| formula | symmetry | theory | real part of the dielectric constant at a wavelength of 633 nm | Im(ε) at 633 nm |
|---|---|---|---|---|
| Au$_3$Mg$_9$Ca | C2/m, #12 | DFT-r2SCAN | -17 | 13 |
| Nb4AuSiC2 | P-6m2 | DFT-r2SCAN | 1.8 | 21 |
| SnGa$_4$In$_3$ | Pmmn, #59 | DFT-r2SCAN | -40 | 26 |
| Ni$_4$RbAs$_3$ | P4/mmm, #123 | DFT-r2SCAN | -8.5 | 16 |
| IrNiMg$_2$Ge$_2$ | Ibam, #72 | DFT-r2SCAN | 0.34 | 14 |
| LaMg10Pd2 | Fmmm | DFT-r2SCAN | -15 | 17 |
| ZnPtSc$_2$ | P4/mmm, #123 | DFT-r2SCAN | -5.2 | 13 |
| beta-CeS$_2$ | - | DFT-r2SCAN | 9.9 | 1.0 |
| Pt2Cu5B | Pbam | DFT-r2SCAN | -6.1 | 18 |
| WV$_8$Ta$_3$ | P3m1, #156 | DFT-r2SCAN | 7.2 | 39 |
| InBa$_2$O$_4$ | I4/mmm, #139 | DFT-r2SCAN | -0.66 | 1.9 |
| Bi$_3$Pd$_4$MgBa$_2$ | P$\bar{4}$m2, #115 | r2SCAN+rVV10 | -4.3 | 10 |
| AlZn$_2$AuBa | I4mm, #107 | DFT-r2SCAN | -16 | 20 |
| Ga$_5$ZnSc$_2$ | Pbam, #55 | DFT-r2SCAN | -4.4 | 46 |
| Al$_3$Ni$_6$Si | P2$_1$/m, #11 | DFT-r2SCAN | -3.6 | 12 |
| RhRuLa$_2$P$_2$O$_2$ | P$\bar{4}$m2, #115 | DFT-r2SCAN | 10 | 12 |
| AgRuY$_2$ | Fm$\bar{3}$m, #225 | DFT-r2SCAN | -4.5 | 15 |
| NbSrP | P4/nmm, #129 | r2SCAN+rVV10 | 6.8 | 10 |
| In$_2$ZnCa$_3$ | Cmmm, #65 | DFT-r2SCAN | -6.4 | 13 |
| Ti$_4$N$_5$ | I4/m, #87 | DFT-r2SCAN | 12 | 11 |
| Mg4AuIn3 | P4/mmm | DFT-r2SCAN | -30 | 17 |
| RhPd5 | P4/mmm | DFT-r2SCAN | -18 | 21 |
| BaPb2Sb2 | R-3m | r2SCAN+rVV10 | 22 | 19 |
| Ti$_4$N$_3$S | P6$_3$/mmc, #194 | DFT-r2SCAN | -20 | 16 |
| Ti4Fe2O | Fd-3m | DFT-r2SCAN | 2.9 | 21 |
| Ga$_3$AgMg$_4$ | Pmma, #51 | DFT-r2SCAN | -25 | 12 |
| Hf$_2$N | Pnnm, #58 | DFT-r2SCAN | 0.46 | 14 |
| Nb$_2$YN$_4$ | Cmcm, #63 | DFT-r2SCAN | 10 | 6.6 |
| Pt$_2$Ca$_4$N | I4/mmm, #139 | DFT-r2SCAN | 8.5 | 12 |
| AlInSrGe$_2$ | P3m1, #156 | DFT-r2SCAN | 21 | 17 |
| Zn$_2$Ag$_3$La$_2$ | Cmcm, #63 | DFT-r2SCAN | -8.0 | 14 |
| Au$_3$Pd$_3$Mg$_2$ | Pmmm, #47 | DFT-r2SCAN | -10 | 21 |